With optB88-vdW, we obtain for Ge₃S₈Sn [C2/m, #12] a computed band gap of 0.51 eV.